Computed values

polar o-Hf0.5Zr0.5O2 with 6.25% of the cations replaced by Sn, (001) film, in-plane biaxial strain +2%, a single quasi-random Hf15Zr15Sn2O64 configuration, best (lowest) unconstrained path found for reversing P in 32 f.u. by DFT-LDA (remark: not checked against measurements; the path passes a structure below both polar states; its saddle is one of uniform reversal) -> ferroelectric switching barrier 17.6 meV per formula unit
amorphous Ga-Zn-O with Ga:Zn = 1:2, O atom (bonded to 1 Ga and 2 Zn; 2.83 Å from the defect) at an O vacancy (charge 0; the missing O was bonded to 2 Ga and 1 Zn; nearest metals Zn at 1.5 Å, Ga at 1.9 Å, Ga at 2.4 Å, Ga at 2.9 Å and Zn at 3.2 Å) by LAK on r2SCAN geometries (remark: such values missed their lab check; a learned potential made the glass; includes a lasting rearrangement of the glass) -> oxygen-17 quadrupolar coupling C_Q 4.44 MHz
rhombohedral Bi2Se3 [R-3m], interstitial Mn by r2SCAN+rVV10 (remark: a lower state may be missing) -> no. of unpaired e⁻ (charge +2) 5, m_loc(Mn), q = +2, PAW-sphere projection 4.35 μ_B
amorphous In-Zn oxide (In:Zn = 5:1), O atom (neighbours In at 2.00 Å (which has 4 O), In at 2.03 Å (5 O), In at 2.19 Å (5 O); 3.04 Å from the defect) at an O vacancy (charge +2; the missing O was bonded to 1 In and 2 Zn; nearest metals In at 2.4 Å, Zn at 2.4 Å, Zn at 2.7 Å, In at 3.6 Å and In at 3.7 Å), 1 eV broadening, energy scale calibrated to ZnO's measured peak by r2SCAN with a full core hole (remark: not checked against measurements; a learned potential made the glass) -> peak absorption cross section at the oxygen K edge (1st peak out of 4) 0.73 Mb, maximum cross-section σ_max of O K-edge absorption peak 2 of 4 0.75 Mb, σ_peak (O K-edge XAS, peak 3 of 4) 0.55 Mb, σ_abs at the 4th of 4 O K-edge maxima 0.40 Mb
monoclinic ZrO2 [P21/c], Se on O's site, charge +3, spin 1/2, on the O site with 3 Zr at a mean 2.09 Å, about C1 symmetry, nucleus: Zr with 6 O at 2.03 to 2.33 Å and 1 Se at 2.98 Å, 2.98 Å from the atom with the most spin by DD-PBE0 on HSE06 geometries (remark: this charge is never the stable one; the isotropic part lacks core polarization) -> axial hyperfine parameter b of ⁹¹Zr (defined by A∥ = a + 2b) -5.33 MHz
orthorhombic HfO2 (hafnium oxide) [Pca2_1], Co interstitial defect by G0W0 from r2SCAN + r2SCAN relaxation energies (remark: a lower state may be missing; less sure for a partly filled d or f shell; the host's gap may be too narrow; not converged with the cell's size; not checked against measurements) -> (−1/−3) level relative to the valence band maximum 5.56 eV
monoclinic gallium oxide, Li–Fe complex (Li(Ga)–Fe(Ga)), charge -2, spin 5/2, on the Ga site with 6 O at a mean 2.00 Å and the Ga site with 6 O at a mean 2.00 Å, about C1 symmetry, nucleus: Ga with 4 O at 1.79 to 1.88 Å, 3.23 Å from the atom with the most spin by DD-PBE0 on HSE06 geometries (remark: the isotropic part lacks core polarization) -> A_iso(⁶⁹Ga) 13.8 MHz, anisotropic part (A∥ − a_iso)/2 of the ⁶⁹Ga hyperfine interaction 1.20 MHz
H/Si(100)-(2×1) at 1 ML coverage (one H on each dimerized Si), band of the C-C stretch of CH bonded to two C (mixed with the bend of CH bonded to two C; the 2nd highest in wavenumber of 3 such; one mode per cell) at the reacting site after the step Si-H* + CoCp2 → Si-C5H5* + CoH(C5H5), cell area 1.2 nm² by rev-vdW-DF2 (remark: the product may have lower forms) -> average bond length for the stretching mode 1.376 angstrom
ligand redistribution ZnCl2(g) + SiH2I2(g) → ZnClI(g) + SiH2ClI(g) by r2SCAN-D4//ωB97X-D3(BJ) (remark: not checked against measurements) -> activation enthalpy ΔH‡ at 298 K for the singlet pathway from isolated reactants 28.4 kJ mol⁻¹
bare Ru(0001), band of the rock of CH2 bonded to C and two Ru (the 3rd highest in wavenumber of 3 such; one mode per cell) at the reacting site after the step Et* → CH2=CH2* + H* (earlier: Et is adsorbed alone), 1.0 nm² cell by rev-vdW-DF2 (remark: not checked against measurements; the product may have lower forms) -> IR intensity per cell with the field normal to the surface 2.0 km/mol
gaseous YCp, name: (cyclopentadienyl)yttrium by G0W0@ωB97X-D3(BJ)//ωB97X-D3(BJ) (remark: not checked against measurements; a ground state's spin is unsure) -> binding energy of the occupied level numbered 1 from the HOMO, degenerate sets counted once 5.5 eV, binding energy of the occupied level numbered 2 from the HOMO, degenerate sets counted once 9.3 eV, binding energy of the occupied level numbered 3 from the HOMO, degenerate sets counted once 13.4 eV, binding energy of the occupied level numbered 4 from the HOMO, degenerate sets counted once 13.5 eV, binding energy of the occupied level numbered 5 from the HOMO, degenerate sets counted once 14.0 eV, binding energy of the occupied level numbered 6 from the HOMO, degenerate sets counted once 17.8 eV
monoclinic Al7BN8 [Cm], substitutional Gd impurity at the B site, atomically ordered alloy by HSE06 hybrid DFT (remark: this charge state isn't settled) -> d_min(Gd–N), q = 0 2.22 angstrom, off-centre displacement of the Gd atom at charge 0 0.17 angstrom, d_min(Gd–N), q = -2 2.20 angstrom, off-centre displacement of the Gd atom at charge -2 0.14 angstrom
a single Nb adatom on bare RuO2(110), including any reaction with the surface by RPBE (remark: the same calculation in r2SCAN+rVV10 missed its lab check; it reacts with the surface, and a lower structure may well be missing; the slab's magnetism may be an artefact) -> adatom binding energy Eb, free-atom reference (positive = bound) 9.04 eV
α-cristobalite SiO2(101) with 4.9 Si-CH3 per nm², band of the umbrella of CH3 bonded to Si (8 modes per cell), 1.6 nm² cell by rev-vdW-DF2 (remark: such values missed their lab check in r2SCAN+rVV10) -> intensity-weighted band centre (harmonic) 1251 cm-1
alpha-Al2O3 [R-3c], Tc on Al's site, charge +2, spin 1, about C1 symmetry, nucleus: O with 3 Al at 1.88 to 2.04 Å and 1 Tc at 1.93 Å, 1.93 Å from the atom with the most spin by HSE06 hybrid DFT -> ¹⁷O isotropic hyperfine coupling constant -3.79 MHz, ¹⁷O dipolar hyperfine coupling T (A∥ = a_iso + 2T) 5.44 MHz, ¹⁷O nuclear quadrupole coupling e²Qq/h -3.02 MHz, EFG asymmetry (Vxx − Vyy)/Vzz 0.73, ∫(ρ↑ − ρ↓) dV over the atom's Voronoi cell 0.125 electrons, PAW-sphere s spin population of the atom 0.001 electrons
the reaction PF* → F* + P* on Pt(111) by RPBE//rev-vdW-DF2 -> reaction barrier measured from the adsorbed reactant 1.41 eV